Computed values

PBEsol ΔSCF on r2SCAN+rVV10 geometries gives a C atom (in CH3Ga; bonded to 3 H and Ga) of the adsorbed product of the step O-H* + O-GaMe2* → (O)2GaMe* + CH4 (earlier: GaMe3 binds at O-H and loses Me as CH4) on amorphous SiO$_2$ with 4.1 OH groups/nm² (coverage 0.69 × 10¹⁴ cm⁻²) (remark: not checked against measurements; one small patch, and a learned potential made the glass; the surface is metastable, as it has a lower form; the product may have lower forms) a C 1s core-level shift relative to C bonded to 3 H and Ga in gas-phase GaMe3 of 0.73 eV.